Simulation summary

HF-induced splitting of the Si–N bond in a water-solvated silicon nitride cluster (Si(NH2)(OH)2-NHSiH3), 3 extra explicit H2O, [etchant] = 1 M, associative pathway
functional: DLPNO-CCSD(T)/CBS//B3LYP-D4 plus ωB97M-V/SMD solvation
remark: this method missed its lab check; the change with temperature is unreliable; probably overstates the barrier, as another protonated group would leave first; ωB97M-V's Si-N barriers are far below those from measured etch rates
log10 of the Eyring rate constant per bond (s⁻¹) at 80 °C and 1 M etchant: 2.5

reaction Si(CH3)3-OCH2CH3 + H2O (Si–O cleavage, aq), 3 additional explicit water molecules, pure water, direct pathway without an adduct
functional: r2SCAN-D4/SMD//B3LYP-D4
remark: this method missed its lab check; the change with temperature is unreliable
log10 of the Eyring rate constant per bond (s⁻¹) in pure water at 80 °C: -8.3
log10 of the Eyring rate constant per bond (s⁻¹) in pure water at 160 °C: -6.0

the aqueous cleavage of the Ge-O bond of GeCl3-OGeH3 (a cluster model of GeO2) by HF2⁻, 3 further explicit waters, etchant at 1 mol/L, associative path
functional: ωB97M-V/C-PCM//B3LYP-D4
remark: this method missed its lab check; the change with temperature is unreliable; rough, as its top isn't a saddle
log10 of the Eyring rate constant per bond (s⁻¹) at 80 °C and 1 M etchant: 4.0

the aqueous cleavage of the Si-O bond of Si(OSiH3)2(OH)-OSiH3 (a cluster model of SiO2) by water (helped by H2SO4), 3 further explicit waters, etchant at 1 mol/L, its parts already together, associative path
functional: LC-ωPBE-D3(BJ)/SMD//B3LYP-D4
remark: this method missed its lab check; the change with temperature is unreliable
lg(k/s⁻¹) per bond from Eyring theory at 80 °C and c(preassociated etchant) = 1 mol/L: 0.2
lg(k/s⁻¹) per bond from Eyring theory at 160 °C and c(preassociated etchant) = 1 mol/L: 0.6

HF2⁻-induced Si–O bond scission in Si(CH3)(OH)2–OH (low-k OSG cluster model) in aqueous solution, 3 extra explicit H2O, [etchant] = 1 M, associative pathway
functional: DLPNO-CCSD(T)/CBS//B3LYP-D4 plus ωB97M-V/SMD solvation
remark: this method missed its lab check; the change with temperature is unreliable
log10 of the Eyring rate constant per bond (s⁻¹) at 80 °C and 1 M etchant: 0.7

the aqueous cleavage of the Si-N bond of Si(NHSiH3)2F-NHSiH3 (a cluster model of silicon nitride) by H2F3⁻, 3 further explicit waters, etchant at 1 mol/L, associative path
functional: r2SCAN-D4/SMD//B3LYP-D4
remark: this method missed its lab check; the change with temperature is unreliable; ωB97M-V's Si-N barriers are far below those from measured etch rates
log10 of the Eyring rate constant per bond (s⁻¹) at 80 °C and 1 M etchant: 6.2

wet-etch step in which NH3 in water breaks the Si-O bond of the SiO2 cluster model Si(OSiH3)(OH)2-OSiH3, 3 extra explicit H2O, [etchant] = 1 M, associative pathway
functional: ωB97M-V/C-PCM//B3LYP-D4
remark: this method missed its lab check; the change with temperature is unreliable
log10 of the Eyring rate constant per bond (s⁻¹) at 80 °C and 1 M etchant: -8.6

the aqueous oxidation of the Si-Ge bond of Si(GeH3)F2-GeH3 (a cluster model of SiGe) by H2O2, 3 further explicit waters, etchant at 1 mol/L, multistep oxidation
functional: LC-ωPBE-D3(BJ)/SMD//B3LYP-D4
remark: this method missed its lab check; the change with temperature is unreliable; ωB97M-V's barriers for Ge and SiGe are far above those from measured etch rates
log10 of the Eyring rate constant per bond (s⁻¹) at 80 °C and 1 M etchant: -2.6

Ta–O bond scission in TaO(OH)2-OTaO(OH)2, a molecular model of Ta2O5, via acidic hydrolysis with H3O⁺ in water, hydrolysis in 1 M etchant with 4 extra explicit solvent waters
functional: PBE0-D3(BJ)/SMD//B3LYP-D4
remark: this method missed its lab check; the change with temperature is unreliable; the metal has fewer neighbors than in many solids, so may react far more easily than its film; the metal may hold too few waters; ωB97M-V's barriers on metals are below measured ones; forms with a further bridge, which can be much lower, were left out
log10 of the Eyring rate constant per bond (s⁻¹) at 80 °C and 1 M etchant: 3.2
log10 of the Eyring rate constant per bond (s⁻¹) at 160 °C and 1 M etchant: 5.0

the aqueous cleavage of the Si-N bond of SiH2(NH2)-NHSiH3 (a cluster model of hydrogen-rich nitride or polysilazane) by H3PO4, 3 further explicit waters, etchant at 1 mol/L, associative path
functional: PBE0-D3(BJ)/SMD//B3LYP-D4
remark: this method missed its lab check; the change with temperature is unreliable; probably overstates the barrier, as another protonated group would leave first; ωB97M-V's Si-N barriers are far below those from measured etch rates
log10 of the Eyring rate constant per bond (s⁻¹) at 80 °C and 1 M etchant: 8.1
log10 of the Eyring rate constant per bond (s⁻¹) at 160 °C and 1 M etchant: 9.0

Si–C bond cleavage in the SiC or SiCO cluster model Si(OH)3-CH2SiH3 by F⁻ in aqueous solution, 1 further explicit water, etchant at 1 mol/L, associative path
functional: DLPNO-CCSD(T)/CBS//B3LYP-D4 plus ωB97M-V/SMD solvation
remark: this method missed its lab check; the change with temperature is unreliable; B3LYP-D4 and ωB97M-V disagree, so the saddle may be misplaced; with so few waters the separated reactants lie too high, so the etchant seems too reactive
log10 of the Eyring rate constant per bond (s⁻¹) at 80 °C and 1 M etchant: -1.8

Si–N bond cleavage by H3PO4 together with H3O⁺ in the silicon nitride cluster model Si(OH)3-NH2 in aqueous solution, explicit solvation by 3 extra waters, 1 molar etchant in preassociated form, associative channel
functional: ωB97M-V/C-PCM//B3LYP-D4
remark: this method missed its lab check; the change with temperature is unreliable; ωB97M-V's Si-N barriers are far below those from measured etch rates
lg(k/s⁻¹) per bond from Eyring theory at 80 °C and c(preassociated etchant) = 1 mol/L: 10.4
lg(k/s⁻¹) per bond from Eyring theory at 160 °C and c(preassociated etchant) = 1 mol/L: 11.1

the aqueous oxidation of the Si-H bond of Si(NH2)3-H (a cluster model of hydrogen-rich nitride or polysilazane) by H2O2, 3 further explicit waters, etchant at 1 mol/L, multistep oxidation
functional: ωB97M-V/C-PCM//B3LYP-D4
remark: this method missed its lab check; the change with temperature is unreliable; probably overstates the barrier, as another protonated group would leave first
log10 of the Eyring rate constant per bond (s⁻¹) at 80 °C and 1 M etchant: 1.8

Ge-O cleavage by aqueous acetic acid in a Ge(OH)3-OGe(OH)3 cluster representing GeO2, 3 extra explicit H2O, [etchant] = 1 M, associative pathway
functional: PBE0-D3(BJ)/SMD//B3LYP-D4
remark: this method missed its lab check; the change with temperature is unreliable
log10 of the Eyring rate constant per bond (s⁻¹) at 80 °C and 1 M etchant: 4.6

reaction of HF with the titanium silicate model compound Ti(OH)3-OSi(OH)3 to break the Ti–O bond under aqueous conditions, 3 additional explicit H₂O, etchant at 1 mol L⁻¹, path starting with binding of the new group at the metal center
functional: PBE0-D3(BJ)/SMD//B3LYP-D4
remark: this method missed its lab check; the change with temperature is unreliable; the metal has fewer neighbors than in many solids, so may react far more easily than its film; the metal may hold too few waters; ωB97M-V's barriers on metals are below measured ones; forms with a further bridge, which can be much lower, were left out
log10 of the Eyring rate constant per bond (s⁻¹) at 80 °C and 1 M etchant: 8.0

the aqueous cleavage of the Si-H bond of Si(AsH2)(SiH3)(OH)-H (a cluster model of silicon with arsenic) by F⁻, 3 further explicit waters, etchant at 1 mol/L, associative path
functional: r2SCAN-D4/SMD//B3LYP-D4
remark: this method missed its lab check; the change with temperature is unreliable
log10 of the Eyring rate constant per bond (s⁻¹) at 80 °C and 1 M etchant: 0.3

oxidation of the Si-Si bond in the silicon cluster model Si(SiH3)(OH)2-SiH3 by H2SO5 in aqueous solution, one-step oxidation by 1 molar preassociated etchant with 3 added explicit waters
functional: LC-ωPBE-D3(BJ)/SMD//B3LYP-D4
remark: this method missed its lab check; the change with temperature is unreliable; B3LYP-D4 and ωB97M-V disagree, so the saddle may be misplaced
lg(k/s⁻¹) per bond from Eyring theory at 80 °C and c(preassociated etchant) = 1 mol/L: -10.3
lg(k/s⁻¹) per bond from Eyring theory at 130 °C and c(preassociated etchant) = 1 mol/L: -8.6

the aqueous cleavage of the B-O bond of B(OH)2-OSi(OH)3 (a cluster model of borosilicate glass) by two HF, 3 further explicit waters, etchant at 1 mol/L, its parts already together, associative path
functional: r2SCAN-D4/SMD//B3LYP-D4
remark: this method missed its lab check; the change with temperature is unreliable
lg(k/s⁻¹) per bond from Eyring theory at 80 °C and c(preassociated etchant) = 1 mol/L: 5.5

NH4⁺-assisted cleavage by F⁻ of the Si–O bond in a Si(OSiH3)2(OH)-OSiH3 cluster representing SiO2 in water, explicit solvation by 3 extra waters, 1 molar etchant in preassociated form, associative channel
functional: r2SCAN-D4/SMD//B3LYP-D4
remark: this method missed its lab check; the change with temperature is unreliable
lg(k/s⁻¹) per bond from Eyring theory at 80 °C and c(preassociated etchant) = 1 mol/L: 1.7

cleavage of the Si–O bond by the oxygen atom of NH2OH in a Si(OH)3-OSiH3 cluster representing SiO2 in water, 3 extra explicit H2O, [etchant] = 1 M, associative pathway
functional: r2SCAN-D4/SMD//B3LYP-D4
remark: this method missed its lab check; the change with temperature is unreliable
log10 of the Eyring rate constant per bond (s⁻¹) at 80 °C and 1 M etchant: -0.6

aqueous scission of the gallium–oxygen bond in Ga(OH)2(H2O)-OGa(OH)2(H2O) (a molecular model for Ga2O3) by HF in the presence of H3O⁺, via initial addition of the incoming ligand to the metal, 1 M etchant as a preformed complex, 3 added explicit waters
functional: PBE0-D3(BJ)/SMD//B3LYP-D4
remark: this method missed its lab check; the change with temperature is unreliable; the metal has fewer neighbors than in many solids, so may react far more easily than its film; the metal may hold too few waters; ωB97M-V's barriers on metals are below measured ones; forms with a further bridge, which can be much lower, were left out
lg(k/s⁻¹) per bond from Eyring theory at 80 °C and c(preassociated etchant) = 1 mol/L: 5.9

water-induced Ga–As bond scission in aqueous Ga(OH)2(H2O)-AsH2 (a molecular model of GaAs), no further explicit waters, etchant at 1 mol/L, hydrolysis
functional: r2SCAN-D4/SMD//B3LYP-D4
remark: this method missed its lab check; the change with temperature is unreliable; the metal has fewer neighbors than in many solids, so may react far more easily than its film; the metal may hold too few waters; ωB97M-V's barriers on metals are below measured ones
log10 of the Eyring rate constant per bond (s⁻¹) in pure water at 80 °C: 0.7
log10 of the Eyring rate constant per bond (s⁻¹) in pure water at 160 °C: 2.0

the aqueous oxidation of the Si-H bond of SiH-H on an edge of a ten-atom cage cut from silicon and capped with H, as on a (100) face (a cluster model of silicon) by HO2⁻, 3 further explicit waters, etchant at 1 mol/L, multistep oxidation
functional: PBE0-D3(BJ)/SMD//B3LYP-D4
remark: this method missed its lab check; the change with temperature is unreliable
log10 of the Eyring rate constant per bond (s⁻¹) at 80 °C and 1 M etchant: 2.2

wet-chemical oxidation by aqueous HO2⁻ of the Si-H bond in Si(OH)F2-H, 3 extra explicit H2O, [etchant] = 1 M, multistep oxidation pathway
functional: ωB97M-V/C-PCM//B3LYP-D4
remark: this method missed its lab check; the change with temperature is unreliable; probably too high, as this functional overestimates saddles with a long O-O bond
log10 of the Eyring rate constant per bond (s⁻¹) at 80 °C and 1 M etchant: 0.5